When a (110) thin film of TiMnIrZn (around 8 Å in thickness) is calculated with r²SCAN (remark: doubtful), the density of electronic states g(E) within roughly 0.2 eV on either side of the Fermi level is 0.433 states/eV per atom, the spin polarization near the Fermi level is 1.60 % and the highest spin moment of any atom is 3.855 Bohr magnetons.
When AgOF (C2/m) is calculated with GGA-PBEsol, the density of electronic states g(E) within roughly 0.2 eV on either side of the Fermi level is 0.736 states/eV per atom.
When the (10-10) surface of Mg3RhPt2 (P-3m1) (11.4 Å film) is calculated with r2SCAN+SOC, the density of electronic states g(E) within roughly 0.2 eV on either side of the Fermi level is 0.390 states/eV per atom.
We ran HSE on a (100)-oriented SrPdAuSi2 surface (I-4m2) (4.3 Å thick film) (remark: doubtful) and found that its density of electronic states g(E) within roughly 0.2 eV on either side of the Fermi level is 0.412 states/eV per atom.
When a (100) thin film of CuFeSb (around 8 Å in thickness) is calculated with HSE, the density of electronic states g(E) within roughly 0.2 eV on either side of the Fermi level is 0.235 states/eV per atom, the spin polarization near the Fermi level is 26.81 % and the highest spin moment of any atom is 3.160 Bohr magnetons.
When a (11-20) film of WMoGe2 (about 10 Å thick, with As for the outermost Ge) is calculated with GAM, the density of electronic states g(E) within roughly 0.2 eV on either side of the Fermi level is 0.657 states/eV per atom.
When the (001) surface of Rh2ZnIn5 (P42/m) (10.7 Å film) is calculated with r2SCAN+rVV10, the density of electronic states g(E) within roughly 0.2 eV on either side of the Fermi level is 0.444 states/eV per atom.
When a (10-11)-oriented Mn3Ga4 surface (R-3m) (3.5 Å thick film) is calculated with r²SCAN (remark: doubtful), the density of electronic states g(E) within roughly 0.2 eV on either side of the Fermi level is 0.345 states/eV per atom and the spin polarization near the Fermi level is 15.24 %.
When the (001) surface of Au3Ag2In2 (C2/m) (13.2 Å film) is calculated with LDA, the density of electronic states g(E) within roughly 0.2 eV on either side of the Fermi level is 0.303 states/eV per atom.
When a (110)-oriented Ti2Mo2Ru surface (I4/mmm) (4.4 Å thick film) is calculated with WC, the density of electronic states g(E) within roughly 0.2 eV on either side of the Fermi level is 1.171 states/eV per atom.
We ran r2SCAN+SOC on a (10-10)-oriented Hf5MoN6 surface (P-62m) (4.6 Å thick film) and found that its density of electronic states g(E) within roughly 0.2 eV on either side of the Fermi level is 0.645 states/eV per atom.
We ran r²SCAN on a (001)-oriented TiPd4Ni3Ge4 surface (P-42m) (19.2 Å thick film) and found that its density of electronic states g(E) within roughly 0.2 eV on either side of the Fermi level is 0.638 states/eV per atom, its spin polarization near the Fermi level is -3.11 % and its highest spin moment of any atom is 0.525 Bohr magnetons.
When a (11-20)-oriented MgSc2Se surface (R-3m) (3.6 Å thick film) is calculated with vdW-DF2, the density of electronic states g(E) within roughly 0.2 eV on either side of the Fermi level is 1.525 states/eV per atom.
When a (0001) film of MnPt2Ni9 (about 12 Å thick ({111} on the underlying cubic axes), with Fe for the outermost Ni) is calculated with GGA-PBEsol, the density of electronic states g(E) within roughly 0.2 eV on either side of the Fermi level is 1.179 states/eV per atom, the spin polarization near the Fermi level is -39.83 % and the highest spin moment of any atom is 3.309 Bohr magnetons.
When a (100) thin film of Hf3Si (around 11 Å in thickness) is calculated with r²SCAN, the density of electronic states g(E) within roughly 0.2 eV on either side of the Fermi level is 0.787 states/eV per atom.
When Hf2RuAu6 (C2/m) is calculated with GGA-PBEsol, the density of electronic states g(E) within roughly 0.2 eV on either side of the Fermi level is 0.364 states/eV per atom.
When TiAlN (I-4m2) is calculated with r²SCAN, the density of electronic states g(E) within roughly 0.2 eV on either side of the Fermi level is 0.601 states/eV per atom.
We ran r2SCAN+SOC on a (10-11)-oriented Ag2Cu3 surface (R-3m) (9.4 Å thick film) and found that its density of electronic states g(E) within roughly 0.2 eV on either side of the Fermi level is 0.270 states/eV per atom.
We ran r²SCAN on a (001)-oriented NaReF6 surface (Fm-3m) (8.4 Å thick film) (remark: doubtful: the run may have ended in a false, metastable or unconverged electronic or spin state) and found that its density of electronic states g(E) within roughly 0.2 eV on either side of the Fermi level is 0.719 states/eV per atom.
We ran HSE12 on a (11-20)-oriented TiVMo2N4 surface (P-6m2) (4.2 Å thick film) and found that its density of electronic states g(E) within roughly 0.2 eV on either side of the Fermi level is 0.229 states/eV per atom.
When a (110)-oriented L21 VNi2Al surface (8.1 Å thick film) is calculated with r²SCAN, the density of electronic states g(E) within roughly 0.2 eV on either side of the Fermi level is 0.922 states/eV per atom.
When a nanosheet of Sr2FeO3Br (P4/nmm) (2L) is calculated with r2SCAN+D3(BJ), the density of electronic states g(E) within roughly 0.2 eV on either side of the Fermi level is 0.072 states/eV per atom, the spin polarization near the Fermi level is -14.98 % and the highest spin moment of any atom is 3.995 Bohr magnetons.
We ran GGA-PBEsol on a (101)-oriented CaMnSb2 surface (P4/nmm) (4.0 Å thick film) (remark: not the ground state) and found that its density of electronic states g(E) within roughly 0.2 eV on either side of the Fermi level is 0.491 states/eV per atom and its highest spin moment of any atom is 3.358 Bohr magnetons.
We ran AM05 on a (110)-oriented Ni4ZnAl3 surface (P4/mmm) (8.1 Å thick film) and found that its density of electronic states g(E) within roughly 0.2 eV on either side of the Fermi level is 0.547 states/eV per atom.